First-principles data

When CaLaIrZn in Amm2, No. 38 (uniaxial ε_[001] = -2.25%, ε<sub>⊥</sub> = 0) is calculated with PET-OMat-S (machine-learned potential), the strain-induced change in total energy is 3.106 meV per atom and the uniaxial stress (+ tensile, − compressive) is -1.855 GPa.

When InAl4N2As3 in I-4m2 is calculated with DFT-PBEsol (remark: without LO-TO splitting), the highest-frequency Γ mode without LO–TO splitting is 517 cm-1.

When V2Re2Mo3 in C2/m is calculated with SCAN+rVV10, the E<sub>f</sub> is -0.21 eV atom⁻¹.

When MgCd in R-3m, No. 166 is calculated with DFT-PBEsol, the DOS within ~0.2 eV of E<sub>F</sub> is 0.379 states/eV per atom, the mean Fermi velocity ⟨v<sub>F</sub>⟩ is 12.25 10⁵ m/s, the G<sub>Hill</sub> is 16.03 GPa, the E<sub>VRH</sub> is 43.23 GPa, the energy difference ΔE with respect to the Pmma phase is 60.75 meV per atom and the Hill-averaged Poisson ratio is 0.349.

We ran BLYP on Li<sub>2</sub>RuO<sub>3</sub> in Immm, No. 71 and found that its DOS within ~0.2 eV of E<sub>F</sub> is 0.490 states/eV per atom, its spin polarization P close to the Fermi level is -5.89 % and its largest local magnetic moment (spin contribution) is 0.905 μB.

We ran WC+SOC on spinel CdAl<sub>2</sub>O<sub>4</sub> (under 4 GPa pressure) and found that its CBM effective mass is 0.31 m0.

We ran BEEF-vdW on In<sub>2</sub>B<sub>2</sub>As<sub>3</sub>Bi in Fmm2, No. 42 and found that its DOS within ~0.2 eV of E<sub>F</sub> is 0.437 states/eV per atom.

We ran WC on BaBiO3 in Pm-3m and found that its DOS within ~0.2 eV of E<sub>F</sub> is 0.165 states/eV per atom.

We ran SevenNet-l3i5 (machine-learned potential) on Sc<sub>3</sub>FeGa<sub>3</sub>Ge<sub>2</sub> in P-62m, No. 189 and found that its G<sub>Hill</sub> is 34.74 GPa, its E<sub>VRH</sub> is 93.24 GPa, its elastic tensor component C<sub>11</sub> is 127.8 GPa, its elastic tensor component C<sub>12</sub> is 73.41 GPa, its elastic tensor component C<sub>13</sub> is 81.32 GPa and its elastic tensor component C<sub>33</sub> is 167.3 GPa.

We ran DFT-PBEsol on AuZnInSe<sub>3</sub> in P1, No. 1 and found that its volume per atom is 25.5 A^3/atom.

We ran DFT-r2SCAN on Al<sub>7</sub>Sb<sub>5</sub>As<sub>2</sub> in R3m, No. 160 (+2% biaxial strain in (0001), no Poisson relaxation) and found that its CBM effective mass is 0.19 m0.

When SrSnZnSb<sub>2</sub> in Cmc2<sub>1</sub>, No. 36 is calculated with PET-MAD-S 1.6 (machine-learned potential), the volume per atom is 29.3 A^3/atom.